{"formula": "FeNiTi2O6", "sg": "R3", "xc": "r²SCAN", "energy at which optical absorption first reaches 10 per micrometre [eV]": 2.696, "optical reflectance for 589 nm light [%]": 18.28, "real part of the complex refractive index at 589 nm": 2.491, "imaginary refractive index (589 nm)": 0.080, "real part of the complex refractive index at 193 nm": 2.102, "imaginary refractive index (193 nm)": 1.460}
{"formula": "Sc3Ni4Zn2", "sg": "C2/m", "case": "at the lattice parameters of Sc3Pd4Zn2", "xc": "GGA-PBEsol", "K0 [GPa]": 50}
{"formula": "GdSn3", "sg": "P4/mmm", "case": "-0.5% uniaxial strain along [110]", "xc": "HSE", "calculated E_gap [eV]": 0.00}
{"formula": "CoNi2Cu5", "sg": "C2/m", "xc": "r²SCAN", "V/N [Å³ per atom]": 11.2}